## Bi₂SnZr₆ [P6̄2m, hexagonal], (101̄0) slab, film thickness 13.3 Å
AM05 results
remark: doubtful: it includes the strain energy of another functional's geometry
surface energy: 1.47 J/m2

## CaCuBi [F-43m], (110) surface, 4.7 Å film
PET-MAD-S 1.6 (machine-learned potential) results
surface energy: 0.79 J/m2